crystal	space group	case	method	remark	principal ²⁹Si hyperfine value (smallest in size) [MHz]	principal ²⁹Si hyperfine value (middle in size) [MHz]	principal ²⁹Si hyperfine value (largest in size) [MHz]
α-quartz silica	#154	substitutional Cu on the Si site, charge -1, spin 1, about C2 symmetry, nucleus: Si with 4 O at 1.59 to 1.63 Å, 3.11 Å from the atom with the most spin, mean of 2 alike	DFT-HSE06	the isotropic part lacks core polarization	0.13	-0.37	-3.87
4H-silicon carbide	#186	Ti interstitial defect, 4H polytype, charge 0, spin 1, about Cs symmetry, nucleus: Si with 4 C at 1.79 to 1.99 Å and 1 Ti at 2.22 Å, 2.22 Å from the atom with the most spin, mean of 2 alike	DFT-HSE06	the ground state is unsure; the isotropic part lacks core polarization	0.82	-1.93	-8.71
Si (silicon)	-	Cu substitutional, charge +1, spin 1, about C3v symmetry, nucleus: Si with 4 Si at 2.35 to 2.36 Å, 5.94 Å from the atom with the most spin, mean of 6 alike	DFT-HSE06	the ground state is unsure; the isotropic part lacks core polarization	-3.98	-4.17	-11.0
β-silicon nitride	#176	Fe interstitial defect, charge -2, spin 1, about Cs symmetry, nucleus: Si with 4 N at 1.79 to 1.89 Å and 1 Fe at 2.29 Å, 2.29 Å from the atom with the most spin, mean of 2 alike	DFT-HSE06	the isotropic part lacks core polarization	62.3	67.3	72.6